[DFT-PBEsol] aluminum oxide (Al2O3) (space group R-3, rhombohedral): conduction-band effective mass = 0.38 m_0
[DFT-r2SCAN] LuNbO4 (space group Cmmm): conduction-band effective mass = 0.89 m_0
[GLLB-SC] indium gallium sulfide (InGaS2), free-standing 2D crystal, at the lattice parameters of InGaSe2: conduction-band effective mass = 0.23 m_0
[DFT-PBE] scandium calcium sulfide (Sc2CaS4) (space group Fd-3m, cubic): conduction-band effective mass = 0.65 m_0
[LDA (VWN)] BaAlSiH (space group P3m1), -1% biaxial strain in the (0001) plane: conduction-band effective mass = 0.29 m_0
[DFT-PBE] magnesium lutetium oxide (MgLu2O4) (space group I4/mmm, tetragonal): conduction-band effective mass = 0.33 m_0
[GFN1-xTB (tight binding)] Ge5Si3 (space group R3m, rhombohedral): conduction-band effective mass = 0.29 m_0
[SCAN] HfZrGe2O8 (space group Amm2), on the lattice of HfZrTi2O8: conduction-band effective mass = 0.25 m_0
[DFT-PBEsol] Al2ZrO5 (space group Cmcm), +3% biaxial strain in the (001) plane (remark: doubtful): conduction-band effective mass = 4.02 m_0
[DFT-r2SCAN] SrPbTi2O6 (space group P4/mmm) (remark: doubtful): conduction-band effective mass = 0.68 m_0
[DFT (LDA)] indium gallium aluminum sulfide (In2GaAlS6) (space group Cm, monoclinic): conduction-band effective mass = 0.17 m_0
[DFT (LDA)] Sc3AlB2N6 (space group Cm, monoclinic): conduction-band effective mass = 1.77 m_0